compound & space group & method & result \\
\hline
C₁₅H₂₄CrN₃ & No. 146 & r2SCAN+rVV10 & magnetisation 0.095 T \\
Ba₈NiRh₂ & No. 12 & r2SCAN+rVV10 & magnetisation 0.010 T; spin polarisation at Fermi level -10 % \\
O₆PtSr₂Zn & No. 12 & DFT-r2SCAN & magnetisation 0.19 T; spin polarisation at Fermi level -98 % \\
K₃PuS₆Y₂ & No. 12 & r2SCAN+rVV10 & magnetisation 0.19 T \\
MnVF6 & P-1 & r2SCAN+U & magnetisation 0.66 T \\
AgNiScF6 & P-31c & r2SCAN+U & magnetisation 0.18 T \\
AlInO₆Ru & No. 163 & DFT-r2SCAN & magnetisation 0.24 T; spin polarisation at Fermi level 100 % \\
Au₂CLa₈Ru & No. 2 & DFT-r2SCAN & magnetisation 0.043 T; spin polarisation at Fermi level 5 % \\
Ag2Cr2RhS6 & C2/m & DFT-r2SCAN & magnetisation 0.26 T; spin polarisation at Fermi level 96 % \\
Cl₆PbRuTl & No. 163 & r2SCAN+rVV10 & magnetisation 0.044 T \\
AsCeOV & No. 129 & DFT-r2SCAN & magnetisation 0.006 T; spin polarisation at Fermi level -11 % \\
K4Np3PuSe8 & R-3m & r2SCAN+rVV10 & magnetisation 0.41 T \\